CaTlInPbI6 in R3 | DFT (r2SCAN) (remark: doubtful) | mean electron effective mass: 0.87 electron masses
orthorhombic B₂FeW in Pnma | DFT (r2SCAN) | density: 11.88 g/cm³ | mean distance to the nearest neighbour: 1.972 Å | lattice constant a: 5.217 Å | lattice constant b: 3.187 Å | lattice constant c: 8.787 Å | mean distance from the W site to its 14 nearest neighbours: 2.528 Å
tetragonal Fe₅Ta₄V in P4/mmm | MACE-MPA-0 (machine-learned potential) | elastic constant C44: 75.21 GPa | Poisson's ratio (Hill average): 0.354 | longitudinal speed of sound in a polycrystal: 4.668 km/s | transverse speed of sound in a polycrystal: 2.220 km/s | elastic Debye temperature: 309.9 K
VRuPdSi3 in Pmm2 | MACE-MPA-0 (machine-learned potential) | formation energy: -0.29 eV per atom
alpha-Sn in Fd3̄m | hybrid DFT (HSE06) | density of states within about 0.2 eV of the Fermi level: 0.013 states/eV per atom
Ra2SH2 in I4/mmm | TASK | onset of strong absorption (10 per μm): 4.866 eV | reflectance at 589 nm: 10.41 % | refractive index at 589 nm: 1.953 | extinction coefficient at 589 nm: 0.000 | refractive index at 193 nm: 2.551 | extinction coefficient at 193 nm: 0.784
triclinic AgInMgSSe₂ in P1 | hybrid DFT (HSE06) | lattice constant a: 4.160 Å | lattice constant b: 6.018 Å | lattice constant c: 7.273 Å | density: 4.594 g/cm³ | mean distance to the nearest neighbour: 2.529 Å
rhombohedral Ca₂Rh₃Ti in R3̄m, (112̄0) biaxial strain, ε = +3.6% | DFT (PBEsol) | density of states within about 0.2 eV of the Fermi level: 0.907 states/eV per atom | energy relative to the unstrained cell: 27.06 meV/atom | mean in-plane stress, positive in tension: 6.666 GPa